Computed values

Q: What does DFT-HSE06 give for a Mg–Al defect pair (MgGa–AlGa) in alpha-gallium mononitride (charge 0, spin 1/2, about C1 symmetry, nucleus: Ga with 4 N at 1.91 to 1.96 Å, 1.91 Å from the atom with the most spin, the higher in isotropic coupling's size of 2 such) (remark: may not be the lowest state of this charge; not fully relaxed; the cell is far too small for this state; the isotropic part lacks core polarization)?
A: The ⁶⁹Ga principal hyperfine coupling constant (smallest in magnitude) is -33.2 MHz, the ⁶⁹Ga A-tensor eigenvalue of intermediate magnitude is -34.8 MHz and the gallium-69 hyperfine parameter along the principal axis of strongest coupling is -35.3 MHz.